Formula  System  Theory  Cu Bader charge [e]  Total net charge on the ligands (Bader) [e]  Outward displacement of the Cu atom [Å]  d_min(Cu–surface) [Å]  Residual coordination number of the Cu atom to the surface
Cu(111) with an adatom  added Cu atom (originally bonded to 3 Cu) carrying 1 Me2amd (Me2amd = N,N'-dimethylacetamidinate), 1.37 nm² cell  r²SCAN+rVV10  0.25  -0.49  -0.07  2.30  4